HSE12 run on scandium dioxide (C2/m) (remark: doubtful) finished: hole mass (harmonic mean over directions) = 2.367 m_e
rMS-RPBEl run on C2H4Se2 (Pna2_1) finished: hole mass (harmonic mean over directions) = 2.182 m_e
r2SCAN run on MgMnMo2O8 (P2), +0.5% equibiaxial strain in (010) finished: hole mass (harmonic mean over directions) = 1.437 m_e, largest spin moment on one atom = 4.366 μB, energy relative to the unstrained cell = 0.379 meV/atom, mean in-plane stress, positive in tension = 1.284 GPa
PBEsol run on In4AlP4Sb (Imm2) (remark: doubtful: the gap is so narrow that the bands may be inverted) finished: hole mass (harmonic mean over directions) = 0.104 m_e
HSE06 run on KNaSr2Cl6 (R3), -0.8% equibiaxial strain in (10-10) (remark: doubtful) finished: hole mass (harmonic mean over directions) = 1.665 m_e
HSE06+D3(BJ) run on LiCaCl3 (Cmc2_1) (remark: doubtful) finished: hole mass (harmonic mean over directions) = 2.465 m_e
TASK run on KAg2AsCl6 (R3), on the lattice of KAg2SbCl6 (remark: doubtful) finished: hole mass (harmonic mean over directions) = 2.691 m_e
HSEsol run on cadmium metasilicate (P2_1/c), -2% [010] uniaxial strain (remark: doubtful) finished: hole mass (harmonic mean over directions) = 6.654 m_e
r²SCAN+D3(BJ) run on CCl2F3I (Cmce) finished: hole mass (harmonic mean over directions) = 1.383 m_e
r2SCAN run on CsBrCl2 (P63/mmc) (remark: doubtful) finished: hole mass (harmonic mean over directions) = 2.328 m_e
r2SCAN run on monoclinic zinc tungstate, at 10 GPa (remark: doubtful) finished: hole mass (harmonic mean over directions) = 1.689 m_e
AM05+U run on Pb4CdS2Se3 (R-3m) finished: hole mass (harmonic mean over directions) = 0.186 m_e
r²SCAN+rVV10 run on boron sulfide (P3_121) finished: hole mass (harmonic mean over directions) = 2.263 m_e
PBEsol run on Be2ZnS2Se (Cmc2_1) finished: hole mass (harmonic mean over directions) = 0.463 m_e
rVV10 run on C6H12N2O8 (P-1), at 4 GPa (remark: doubtful) finished: hole mass (harmonic mean over directions) = 4.103 m_e
PBEsol run on InLiO2 (P63/mmc), on the lattice of YLiO2 (remark: doubtful) finished: hole mass (harmonic mean over directions) = 2.018 m_e